First-principles data

the reaction Ni(CO)2* → Ni(CO)* + CO* on Al-terminated Ni2Al3(10-11) by harmonic transition-state theory on RPBE//rev-vdW-DF2 -> log10 of the forward rate constant in s⁻¹ (200 °C) 4.2, log10 of the forward rate constant in s⁻¹ (300 °C) 5.7, log10 of the forward rate constant in s⁻¹ (400 °C) 6.8, log10 of the backward rate constant in s⁻¹ (300 °C, per site at unit coverages) 11.7
pre-reaction complex for the gas-phase abstraction reaction Si(OCH3)4 + Br → Si(OCH2)(OCH3)3 + HBr, 2S+1 = 2 by ωB97X-D3(BJ) -> entropy at 298 K and 1 bar relative to the separated reactants -104.2 J/(mol K), O-Br distance (additional bond between the two reactants) 2.59 Å, O-Br Mayer bond order (additional bond between the two reactants) 0.16, total Hirshfeld charge on the first reactant's atoms 0.05 e, net spin population on the first reactant's atoms 0.14